{"compound": "CoFe", "space_group": "Fd3̄m, cubic", "method": "r²SCAN", "colour CIELAB (L*)": 81, "colour CIELAB (a*)": 1, "colour CIELAB (b*)": 5, "colour CIELAB (C*)": 5}
{"compound": "Zn₅CuY₆", "space_group": "Cmmm, orthorhombic", "method": "r²SCAN", "colour CIELAB (L*)": 74, "colour CIELAB (a*)": 1, "colour CIELAB (b*)": 1, "colour CIELAB (C*)": 1}
{"compound": "Ru6Ga5Ge", "space_group": "Cmmm", "method": "r²SCAN", "colour CIELAB (L*)": 66, "colour CIELAB (a*)": -7, "colour CIELAB (b*)": -13, "colour CIELAB (C*)": 15}
{"compound": "Sn₇Ni₂Ba₃", "space_group": "Cmmm, orthorhombic", "method": "r²SCAN", "colour CIELAB (L*)": 76, "colour CIELAB (a*)": 1, "colour CIELAB (b*)": -5, "colour CIELAB (C*)": 5}
{"compound": "Al₆NiSi₂", "space_group": "P6̄2m, hexagonal", "method": "r²SCAN", "colour CIELAB (L*)": 86, "colour CIELAB (a*)": 0.00, "colour CIELAB (b*)": -3, "colour CIELAB (C*)": 3}
{"compound": "ZrYSi₂", "space_group": "Pmc2₁, orthorhombic", "method": "r²SCAN", "colour CIELAB (L*)": 73, "colour CIELAB (a*)": 2, "colour CIELAB (b*)": 0.00, "colour CIELAB (C*)": 2}
{"compound": "V2FeGa", "space_group": "F-43m", "method": "r²SCAN", "colour CIELAB (L*)": 78, "colour CIELAB (a*)": 1, "colour CIELAB (b*)": 2, "colour CIELAB (C*)": 2}
{"compound": "La3ZnIn2", "space_group": "P-3m1", "method": "r²SCAN", "colour CIELAB (L*)": 82, "colour CIELAB (a*)": -4, "colour CIELAB (b*)": 2, "colour CIELAB (C*)": 5}
{"compound": "Au₂Ag₂Mg₃", "space_group": "C2/m, monoclinic", "method": "r²SCAN", "colour CIELAB (L*)": 89, "colour CIELAB (a*)": 1, "colour CIELAB (b*)": -2, "colour CIELAB (C*)": 3}
{"compound": "U₃NaCs₄O₁₂", "space_group": "Im3̄m, cubic", "method": "r²SCAN", "colour CIELAB (L*)": 45, "colour CIELAB (a*)": -2, "colour CIELAB (b*)": -8, "colour CIELAB (C*)": 8}
{"compound": "Sn₃PdNi₂Sc₃", "space_group": "P6̄2m, hexagonal", "method": "r²SCAN", "colour CIELAB (L*)": 78, "colour CIELAB (a*)": -3, "colour CIELAB (b*)": 2, "colour CIELAB (C*)": 4}
{"compound": "TaGe", "space_group": "Immm, orthorhombic", "method": "r²SCAN", "colour CIELAB (L*)": 76, "colour CIELAB (a*)": 4, "colour CIELAB (b*)": 4, "colour CIELAB (C*)": 5}
{"compound": "ordered Ba₂SeI₀.₅Br₀.₅", "space_group": "P2/m, monoclinic", "method": "r2SCAN+rVV10", "colour CIELAB (L*)": 21, "colour CIELAB (a*)": 23, "colour CIELAB (b*)": -10, "colour CIELAB (C*)": 25}
{"compound": "vanadium(IV) selenide", "space_group": "R3̄m, rhombohedral", "method": "r2SCAN+rVV10", "colour CIELAB (L*)": 70, "colour CIELAB (a*)": 2, "colour CIELAB (b*)": 13, "colour CIELAB (C*)": 13}
{"compound": "TaWO6", "space_group": "Fm-3m", "method": "r²SCAN", "colour CIELAB (L*)": 48, "colour CIELAB (a*)": 1, "colour CIELAB (b*)": -15, "colour CIELAB (C*)": 15}
{"compound": "Ba2LaPd4Sn3", "space_group": "P-4m2", "method": "r²SCAN", "colour CIELAB (L*)": 74, "colour CIELAB (a*)": -2, "colour CIELAB (b*)": 10, "colour CIELAB (C*)": 10}
{"compound": "SnInNi₂Ba", "space_group": "P4/nmm, tetragonal", "method": "r²SCAN", "colour CIELAB (L*)": 78, "colour CIELAB (a*)": 2, "colour CIELAB (b*)": 13, "colour CIELAB (C*)": 13}
{"compound": "ε′-Ag₁₇Mg₅₄", "method": "r²SCAN", "colour CIELAB (L*)": 93, "colour CIELAB (a*)": 0.00, "colour CIELAB (b*)": -1, "colour CIELAB (C*)": 1}
{"compound": "IrRuB₂", "space_group": "P6̄m2, hexagonal", "method": "r²SCAN", "colour CIELAB (L*)": 72, "colour CIELAB (a*)": -1, "colour CIELAB (b*)": 6, "colour CIELAB (C*)": 6}
{"compound": "Pd9PtAl2", "space_group": "P4/mmm", "method": "r²SCAN", "colour CIELAB (L*)": 84, "colour CIELAB (a*)": 1, "colour CIELAB (b*)": 4, "colour CIELAB (C*)": 4}
{"compound": "Ti6Si2P", "space_group": "P-62m", "method": "r²SCAN", "colour CIELAB (L*)": 75, "colour CIELAB (a*)": 10, "colour CIELAB (b*)": 3, "colour CIELAB (C*)": 11}
{"compound": "PtIrGe₄", "space_group": "I4₁/amd, tetragonal", "method": "r²SCAN", "colour CIELAB (L*)": 77, "colour CIELAB (a*)": 5, "colour CIELAB (b*)": 4, "colour CIELAB (C*)": 7}
{"compound": "Ru4RhPt", "space_group": "C2/m", "method": "r²SCAN", "colour CIELAB (L*)": 91, "colour CIELAB (a*)": 0.00, "colour CIELAB (b*)": 0.00, "colour CIELAB (C*)": 1}
{"compound": "GaZn₆PdBa₂", "space_group": "R3̄m, rhombohedral", "method": "r²SCAN", "colour CIELAB (L*)": 80, "colour CIELAB (a*)": -1, "colour CIELAB (b*)": -1, "colour CIELAB (C*)": 2}
{"compound": "Ca2Ag3Zn2", "space_group": "C2/m", "method": "r²SCAN", "colour CIELAB (L*)": 86, "colour CIELAB (a*)": 2, "colour CIELAB (b*)": 5, "colour CIELAB (C*)": 6}
{"compound": "CeIr2B2", "space_group": "Fddd", "method": "r²SCAN", "colour CIELAB (L*)": 69, "colour CIELAB (a*)": 1, "colour CIELAB (b*)": -6, "colour CIELAB (C*)": 6}
{"compound": "Pd₂Ca₂Ge₃", "space_group": "Cmcm, orthorhombic", "method": "r²SCAN", "colour CIELAB (L*)": 71, "colour CIELAB (a*)": 2, "colour CIELAB (b*)": -1, "colour CIELAB (C*)": 3}
{"compound": "Ga₂Cu₂MgLa", "space_group": "P3̄m1, trigonal", "method": "r²SCAN", "colour CIELAB (L*)": 75, "colour CIELAB (a*)": -1, "colour CIELAB (b*)": -2, "colour CIELAB (C*)": 2}
{"compound": "Pd6Cu2Si", "space_group": "P42/mnm", "method": "r²SCAN", "colour CIELAB (L*)": 82, "colour CIELAB (a*)": 0.00, "colour CIELAB (b*)": 5, "colour CIELAB (C*)": 5}
{"compound": "Ga₄Ag₃MgSr₂", "space_group": "P4̄m2, tetragonal", "method": "r²SCAN", "colour CIELAB (L*)": 88, "colour CIELAB (a*)": -6, "colour CIELAB (b*)": 22, "colour CIELAB (C*)": 23}
{"compound": "In₆Sr₅", "space_group": "P6̄m2, hexagonal", "method": "r²SCAN", "colour CIELAB (L*)": 80, "colour CIELAB (a*)": -2, "colour CIELAB (b*)": 6, "colour CIELAB (C*)": 6}
{"compound": "AlMo₂Si₃", "space_group": "P4mm, tetragonal", "method": "r²SCAN", "colour CIELAB (L*)": 71, "colour CIELAB (a*)": 0.00, "colour CIELAB (b*)": -5, "colour CIELAB (C*)": 5}